Calculated properties

RuNb<sub>15</sub> (Pm-3m, cubic), neutral missing Nb atom (site 1 of 4), 32-atom cell, Nb-rich by HSE06 (remark: doubtful: it includes the strain energy of another functional's geometry) -> defect formation enthalpy ΔH<sub>f</sub> 3.51 eV
Ge<sub>2</sub>Si<sub>3</sub>C<sub>3</sub> (Amm2, orthorhombic), neutral Ge self-interstitial, 32-atom cell by PBEsol -> largest host-atom relaxation distance 1.174 Å
cobalt antimonate(11-20) slab (P-31m, trigonal), 10.4 Å film by PBEsol (remark: not the ground state) -> surface formation energy 1.23 J/m2
Rh<sub>4</sub>MgSe<sub>8</sub>(001) slab (F-43m, cubic), 15.6 Å film by PBEsol -> surface formation energy 0.42 J/m2